Computed values

θ-aluminum oxide, V_Al, charge -1, spin 1, on the Al site with 4 O at a mean 1.77 Å, about C2h symmetry, nucleus: Al with 6 O at 1.85 to 2.02 Å, 1.89 Å from the atom with the most spin, mean of 4 alike
functional: r²SCAN on HSE06 geometries
remark: the isotropic part lacks core polarization
isotropic ²⁷Al hyperfine coupling a: -12.4 MHz
axial ²⁷Al hyperfine coupling b (A∥ = a + 2b): 0.54 MHz

wurtzite AlN (space group P63mc), vacancy of N, charge -2, spin 1/2, about Cs symmetry, nucleus: Al with 3 N at 1.93 to 1.96 Å, 2.74 Å from the atom with the most spin
functional: HSE06
remark: rough, as it's sensitive to the k-mesh; the isotropic part lacks core polarization
isotropic ²⁷Al hyperfine coupling a: 33.5 MHz
axial ²⁷Al hyperfine coupling b (A∥ = a + 2b): -4.75 MHz

Si2N2O (space group Cmc21), Al on Si's site next to a vacancy of O, charge 0, spin 1/2, about C1 symmetry, nucleus: Al with 3 N at 1.79 to 1.80 Å, part of the defect, 3.14 Å from the atom with the most spin
functional: HSE06
remark: this charge is never the stable one; the isotropic part lacks core polarization
isotropic ²⁷Al hyperfine coupling a: 66.6 MHz
axial ²⁷Al hyperfine coupling b (A∥ = a + 2b): 12.0 MHz

monoclinic hafnia, N_O-Al_Hf, charge -1, spin 1/2, on the O site with 3 Hf at a mean 2.08 Å, about C1 symmetry, nucleus: Al with 5 O at 1.85 to 2.12 Å and 1 N at 1.99 Å, part of the defect, 1.99 Å from the atom with the most spin
functional: PBEsol on HSE06 geometries
remark: this charge is never the stable one; the isotropic part lacks core polarization
isotropic ²⁷Al hyperfine coupling a: -33.0 MHz
axial ²⁷Al hyperfine coupling b (A∥ = a + 2b): 0.67 MHz

beta-silicon nitride, C_Si-Al_Si, charge 0, spin 1/2, about C1 symmetry, nucleus: Al with 4 N at 1.81 to 1.93 Å, part of the defect, 3.33 Å from the atom with the most spin
functional: PBEsol on HSE06 geometries
remark: the isotropic part lacks core polarization
isotropic ²⁷Al hyperfine coupling a: -5.33 MHz
axial ²⁷Al hyperfine coupling b (A∥ = a + 2b): 0.41 MHz

silicon, O_i-Al_Si, charge 0, spin 1/2, about Cs symmetry, nucleus: Al with 1 O at 1.69 Å and 3 Si at 2.39 to 2.55 Å, part of the defect, 2.55 Å from the atom with the most spin
functional: HSE06
remark: this charge is never the stable one; probably depends on the cell's size; sensitive to the k-mesh; the isotropic part lacks core polarization
isotropic ²⁷Al hyperfine coupling a: -15.0 MHz
axial ²⁷Al hyperfine coupling b (A∥ = a + 2b): 17.6 MHz